Calculated properties

1. GeMn₈ (Fmmm, orthorhombic): DFT (r2SCAN) C44 75.1 GPa, C55 35.7 GPa, C66 84.4 GPa
2. Ce₂Cs₂Se₆Sn (C2/m, monoclinic): hybrid DFT (HSE06) calculated E_g (direct) 1.15 eV, calculated energy gap including spin-orbit interaction 0.99 eV, calculated minimum vertical band gap in the presence of SOC 1.00 eV
3. IrMgNi (Imma, orthorhombic): DFT (r2SCAN) Fermi-level density of states 0.68 per eV per atom
4. AuIrLa₃ (Pnma, orthorhombic): DFT (r2SCAN) bulk resistivity times mean free path along the axis where the product is largest 37.2 ×10⁻¹⁶ Ω m²
5. Br₈CdRb₆ (Fm3̄m, cubic): r2SCAN+rVV10 shifted to the HSE06 gap direct absorption edge (α = 10 μm⁻¹) 5.32 eV, α at 589 nm (direct transitions only) 0.00 per μm, ideal solar conversion efficiency of a 0.5 micron thick PV cell without phonon-assisted absorption 0.0 %
6. Au₄SnSr (F4̄3m, cubic): DFT (r2SCAN) (remark: metallic, and in good metals electrons carry most of the heat) ratio of bulk modulus to shear modulus 3.95, longitudinal sound velocity 3.11 km s⁻¹, transverse acoustic velocity 1.35 km s⁻¹, average speed of sound 1.53 km s⁻¹, θ_D 164 K, κ_L,min 0.42 W m⁻¹ K⁻¹
7. B₂GaHf₂Ir₅ (P4/mbm, tetragonal), 193Ir Mössbauer resonance: DFT (r2SCAN) ⟨δ⟩ relative to Ir metal -0.09 mm/s
8. Y3RhO6 (R-3): DFT (r2SCAN) C15 0.6 GPa
9. RaSi2P2 (P42mc): DFT (r2SCAN) number of 3p electrons per silicon atom in filled states 2.6, number of 3p electrons per phosphorus atom in filled states 4.2, centroid of the occupied P 3p PDOS (E_VBM = 0) -2.43 eV
10. Mg2GeI6 (P-31m): r2SCAN+rVV10 in-plane electron effective mass m*_ab 0.82 m_0, c-axis electron effective mass 0.63 m_0
11. MoO₆W (P2₁/c, monoclinic): DFT (r2SCAN) Bader partial charge averaged over W sites 3.22 e, Bader partial charge averaged over Mo sites 2.97 e, Bader partial charge averaged over O sites -1.03 e
12. Ag₂Hf (I4/mmm, tetragonal): DFT (r2SCAN) ε_2^inter(3 eV) 10, ε_2^inter(5 eV) 9.3
13. Au₃InPd₄ (I4/mmm, tetragonal): DFT (r2SCAN) L* value 82, a* value 1, CIELAB b* 5, C* (CIELAB color) 5
14. Ca2GaNbO6 (C2/m): r2SCAN shifted to the HSE06 gap long-wavelength index of refraction 2.05, high-frequency dielectric constant 4.22, real part of the complex refractive index at 589 nm 2.10, Δn(λ → ∞) 0.021, Δn at 589 nm 0.021, Abbe number V_d 31
15. La₃N₆Ti₂ (I4/mmm, tetragonal): DFT (r2SCAN) N_5d(E_F) of La in states/(eV·La atom) 0.045, N_4f(E_F) of La in states/(eV·La atom) 0.045, N_3d(E_F) of Ti in states/(eV·Ti atom) 0.054, N_2p(E_F) of N in states/(eV·N atom) 0.36
16. HfPd₆V (P4/mmm, tetragonal): DFT (r2SCAN) L* value 83, a* value 0.00, CIELAB b* -3, C* (CIELAB color) 3